Computed values

ZrCl<sub>3</sub> (#193) was studied in DFT (r2SCAN), where its cohesive energy (E<sub>c</sub>) equals 4.43 eV/atom.